Simulation summary

compound; space group; system; functional; remark; surface energy per unit area [J/m²]
Mg2La3In4; C2/m; (001) surface, 17.2 Å film; r2SCAN; -; 0.73
(101)-oriented Ti₃RuZn₂ surface; P4/mmm; d_slab = 8.8 Å; r2SCAN; -; 2.31
(110)-oriented NbW₂Mo surface; F4̄3m; d_slab = 11.2 Å; r2SCAN; -; 3.16
Pu (plutonium); Fddd; (010)-oriented surface, d_slab = 9.7 Å; PBEsol; -; 2.43
(112̄0)-oriented YCo₂Zn surface; R3m; d_slab = 6.0 Å; PBEsol; -; 1.79
(112̄0)-oriented TaMoN₂ surface; P6̄m2; d_slab = 4.3 Å; r²SCAN+SOC; -; 2.73
(112̄0)-oriented NiAs-type scandium monotelluride surface; -; d_slab = 10.1 Å; MACE-MPA-0 (machine-learned potential); -; 0.67
RuPd2NiGe2; P42/nmc; (001) surface, 12.7 Å film; LDA; doubtful: it includes the strain energy of another functional's geometry; 1.52
(112̄0)-oriented La₃N₂S surface; P3̄m1; d_slab = 5.7 Å; optB88-vdW; doubtful: it includes the strain energy of another functional's geometry; 1.51
InGaP2; R-3m; (11-20) surface, 6.0 Å film; r2SCAN; -; 0.84
(100)-oriented CaRh₂Al₂ surface; P4/mbm; d_slab = 11.1 Å; r2SCAN; -; 1.86
(100)-oriented CsBeF₃ surface; P2₁2₁2₁; d_slab = 9.6 Å; PBEsol; -; 0.27
(001)-oriented ZrCrB surface; P4/nmm; d_slab = 6.7 Å; LDA (VWN); doubtful: it includes the strain energy of another functional's geometry; 2.02
(112̄0)-oriented Ta₂RuNiSi₂ surface; R3m; d_slab = 4.1 Å; SCAN+rVV10; doubtful: it includes the strain energy of another functional's geometry; 2.69
(001)-oriented RhGa₄ surface; P4̄2₁c; d_slab = 9.7 Å; BLYP; doubtful: it includes the strain energy of another functional's geometry; 0.34
CoPdSn2; P-3m1; (10-10) surface, 3.4 Å film; PBEsol; -; 1.30